First-principles data

Ni₄Zn₃Ge (Fmmm); WC; DOS within ~0.4 eV of EF: 0.483 states/eV per atom